We ran rev-vdW-DF2 on the reaction Ru(dmbd)(CO)3* → Ru(CH3C(CH)C(CH2)CH3)(CO)3* + H* on Ru(10-15) precovered with 5.9 O per nm² (1.69 nm² cell, dmbd: 2,3-dimethylbutadiene) (remark: the search may have missed a lower arrangement of the layer) and found that its carbon-hydrogen distance in the activated complex (bond being broken) is 1.62 angstrom, its TS imaginary mode frequency with a frozen slab (absolute value) is 830 cm-1, its net Bader charge of the adsorbate at the transition state is -1.15 e and its ΔZPE‡ (forward) is -0.21 eV.
We ran rev-vdW-DF2 on *Mo(N(CH₃)₂)4 → *Mo(CH₃NCH₂)(N(CH₃)₂)3 + *H over Al/Mo(110) (Al precoverage 14.3 atoms/nm²) (surface cell area 1.75 nm²) (remark: the barrier may be too high, as the path starts above the reactants' lowest state) and found that its carbon-hydrogen distance in the activated complex (bond being broken) is 1.95 angstrom, its TS imaginary mode frequency with a frozen slab (absolute value) is 112 cm-1, its net Bader charge of the adsorbate at the transition state is -0.06 e and its ΔZPE‡ (forward) is -0.16 eV.